First-principles data

When a 2D form of In4 S1 Se3 (+4% in-plane biaxial strain) is calculated with PBE, the average nearest-neighbor distance is 2.674 Å, the vertical height h between the lowest and highest atoms is 5.257 Å, the distance from selenium to the closest atom in its first coordination shell is 2.710 Å and the longest center-to-vertex distance in the Se coordination polyhedron is 2.735 Å.
We ran PBEsol on Li2InSb (P4/mmm) (+2.4% biaxial strain in the (001) plane, other dimensions held) (remark: doubtful: the k-mesh, or the interpolation on it, may be too coarse) and found that its average nearest-neighbor distance is 2.986 Å, its distance from antimony to the closest atom in its first coordination shell is 2.974 Å and its longest center-to-vertex distance in the Sb coordination polyhedron is 2.974 Å.
When LaNaOS (P4/nmm) (on the lattice of LaAgOS) is calculated with PBE, the average nearest-neighbor distance is 2.530 Å and the avg. NN distance at the Na site (8 neighbors) is 2.791 Å.
When Ge1 O6 Si2 (C222) (at the lattice parameters of SnSi$_{2}$O$_{6}$) is calculated with PBE, the average nearest-neighbor distance is 1.675 Å and the avg. NN distance at the Ge site (4 neighbors) is 1.792 Å.
We ran PBEsol on Al1 Co2 Ni1 (I4/mmm) ([100]–[001] shear strain: +2.25%) and found that its average nearest-neighbor distance is 2.465 Å, its distance from nickel to the closest atom in its first coordination shell is 2.465 Å and its longest center-to-vertex distance in the Ni coordination polyhedron is 2.523 Å.
When Bi1 Nb1 O6 Pb2 (Pmm2) (at the lattice parameters of Ba$_{2}$BiNbO$_{6}$) is calculated with PBEsol, the average nearest-neighbor distance is 2.080 Å and the avg. NN distance at the Pb site (8 neighbors) is 2.795 Å.
We ran PBEsol on O4 Sr2 Zr1 (I4/mmm) (at the lattice parameters of Sr$_{2}$VO$_{4}$) and found that its average nearest-neighbor distance is 2.071 Å and its avg. NN distance at the Zr site (6 neighbors) is 1.963 Å.
We ran PBE+D3(BJ) on S2 Zr1 (P$\bar{3}$m1) (-1.5% biaxial strain parallel to (0001), zero out-of-plane strain) and found that its average nearest-neighbor distance is 2.545 Å, its distance from zirconium to the closest atom in its first coordination shell is 2.545 Å and its longest center-to-vertex distance in the Zr coordination polyhedron is 2.545 Å.
We ran PBEsol on Al2 Ga1 In1 N8 Sc4 (P2/m) (+2% strain along the [010] axis, no transverse cell relaxation) and found that its average nearest-neighbor distance is 2.150 Å, its distance from nitrogen to the closest atom in its first coordination shell is 2.097 Å and its longest center-to-vertex distance in the N coordination polyhedron is 2.326 Å.
When Ge2 S1 Se1 (Pmn2$_{1}$) ([100]–[001] shear strain: +3.6%) is calculated with rVV10, the average nearest-neighbor distance is 2.535 Å, the distance from germanium to the closest atom in its first coordination shell is 2.474 Å and the longest center-to-vertex distance in the Ge coordination polyhedron is 2.632 Å.
When Ag1 Cu2 Ga1 (F$\bar{4}$3m) (at the lattice parameters of AgCu$_{2}$Al) is calculated with PBEsol, the average nearest-neighbor distance is 2.597 Å and the avg. NN distance at the Ga site (8 neighbors) is 2.597 Å.
When IrPt2PdSi4 (Pm) (+2% biaxial strain in the (001) plane, other dimensions held) is calculated with r2SCAN, the average nearest-neighbor distance is 2.424 Å, the distance from palladium to the closest atom in its first coordination shell is 2.430 Å and the longest center-to-vertex distance in the Pd coordination polyhedron is 2.974 Å.
We ran PBE on Ge1 H2 Mo1 O6 (R$\bar{3}$) (at the lattice parameters of H$_{2}$SnMoO$_{6}$) and found that its average nearest-neighbor distance is 1.610 Å and its avg. NN distance at the Ge site (6 neighbors) is 1.999 Å.
We ran PBEsol on Ba1 Ca1 Nb2 O6 (Fm$\bar{3}$m) (at the lattice parameters of BaSrNb$_{2}$O$_{6}$) and found that its average nearest-neighbor distance is 2.193 Å and its avg. NN distance at the Ca site (12 neighbors) is 2.864 Å.
We ran PBE on WAl (P-6m2) (on the lattice of TiAl) and found that its average nearest-neighbor distance is 2.855 Å and its avg. NN distance at the W site (12 neighbors) is 2.867 Å.
We ran PBEsol on Hf1 O10 Zr4 (I4/m) (+1.5% biaxial strain parallel to (001), zero out-of-plane strain) and found that its average nearest-neighbor distance is 2.205 Å, its distance from oxygen to the closest atom in its first coordination shell is 2.200 Å and its longest center-to-vertex distance in the O coordination polyhedron is 2.218 Å.
We ran PBEsol on Hf2 N5 Nb2 Ti1 (Immm) (+2.25% biaxial strain parallel to (010), zero out-of-plane strain) and found that its average nearest-neighbor distance is 2.198 Å, its distance from titanium to the closest atom in its first coordination shell is 2.196 Å and its longest center-to-vertex distance in the Ti coordination polyhedron is 2.198 Å.
We ran rev-vdW-DF2 on Nb1 Te4 W1 (P$\bar{6}$m2) (+1% strain along the [1$\bar{1}$00] axis, no transverse cell relaxation) and found that its average nearest-neighbor distance is 2.772 Å, its distance from niobium to the closest atom in its first coordination shell is 2.795 Å and its longest center-to-vertex distance in the Nb coordination polyhedron is 2.800 Å.
We ran PBEsol on Cr2 Mn1 O4 (Fd$\bar{3}$m) (at the lattice parameters of CuCr$_{2}$O$_{4}$) and found that its average nearest-neighbor distance is 1.963 Å and its avg. NN distance at the Mn site (4 neighbors) is 1.964 Å.
We ran PBE+D3(BJ) on P1 S3 Ti1 (R$\bar{3}$) (at the lattice parameters of TiPSe$_{3}$) and found that its average nearest-neighbor distance is 2.213 Å and its mean first-shell distance ⟨R⟩ for the S site is 2.130 Å.
We ran PBEsol on L12 ScIn$_{3}$ (at the lattice parameters of YIn$_{3}$) and found that its average nearest-neighbor distance is 3.229 Å and its avg. NN distance at the Sc site (12 neighbors) is 3.229 Å.
We ran PBEsol on a 2D form of Mo1 Re1 Se4 and found that its average nearest-neighbor distance is 2.504 Å, its vertical height h between the lowest and highest atoms is 3.586 Å, its cell parameter a is 3.192 Å, its b-axis length is 5.680 Å and its avg. NN distance at the Se site (3 neighbors) is 2.525 Å.
We ran PBE on a 2D form of S1 Se3 W2 (+2% in-plane biaxial strain) and found that its average nearest-neighbor distance is 2.494 Å, its vertical height h between the lowest and highest atoms is 3.405 Å, its distance from tungsten to the closest atom in its first coordination shell is 2.428 Å and its longest center-to-vertex distance in the W coordination polyhedron is 2.567 Å.
When Au1 Se2 Tl1 (I$\bar{4}$m2) (at the lattice parameters of AgTlSe$_{2}$) is calculated with r2SCAN, the average nearest-neighbor distance is 2.718 Å and the avg. NN distance at the Au site (4 neighbors) is 2.523 Å.
When K1 La1 O6 Ti2 (P4/mmm) (at the lattice parameters of KLaHf$_{2}$O$_{6}$) is calculated with r2SCAN, the average nearest-neighbor distance is 2.202 Å and the avg. NN distance at the Ti site (6 neighbors) is 2.055 Å.
When Al1 Ga1 N5 Sc3 (Cm) (at the lattice parameters of In$_{3}$GaAlN$_{5}$) is calculated with PBEsol, the average nearest-neighbor distance is 2.117 Å and the avg. NN distance at the Sc site (5 neighbors) is 2.224 Å.
When B2 C1 S1 (R3m) (+2.4% biaxial strain parallel to (11$\bar{2}$0), zero out-of-plane strain) is calculated with PBEsol, the average nearest-neighbor distance is 1.696 Å, the distance from carbon to the closest atom in its first coordination shell is 1.587 Å and the longest center-to-vertex distance in the C coordination polyhedron is 1.736 Å.
When Si3 Sn1 (P$\bar{4}$m2) (at the lattice parameters of GeSi$_{3}$) is calculated with PBE, the average nearest-neighbor distance is 2.360 Å and the avg. NN distance at the Sn site (4 neighbors) is 2.488 Å.
When Ni1 O1 (P4/nmm) (at the lattice parameters of GeO) is calculated with r2SCAN+rVV10, the average nearest-neighbor distance is 1.832 Å and the avg. NN distance at the Ni site (4 neighbors) is 1.832 Å.
We ran LDA on Ag3 Li1 (Cmmm) (at the lattice parameters of AuAg$_{3}$) and found that its average nearest-neighbor distance is 2.840 Å and its avg. NN distance at the Li site (12 neighbors) is 2.841 Å.
We ran PBEsol on a 2D form of S6 Ti1 V1 Zr1 and found that its average nearest-neighbor distance is 2.389 Å, its vertical height h between the lowest and highest atoms is 2.978 Å, its cell parameter a is 3.376 Å, its b-axis length is 17.58 Å and its avg. NN distance at the Zr site (6 neighbors) is 2.521 Å.
When LaY (P3m1) (+0.75% shear strain between [1-100] and [11-20]) is calculated with r2SCAN, the average nearest-neighbor distance is 3.611 Å, the distance from yttrium to the closest atom in its first coordination shell is 3.561 Å and the longest center-to-vertex distance in the Y coordination polyhedron is 3.710 Å.